Computed values

aqueous [Hg(OH)(H2O)2]⁺, distorted T-shaped, singlet by ωB97M-V/SMD//B3LYP-D4 with no outer waters → bond order between mercury and coordinated OH⁻ from Wiberg analysis 0.54, lowest Hg–OH2 Wiberg bond index 0.04, largest Wiberg index between mercury and any aqua ligand 0.25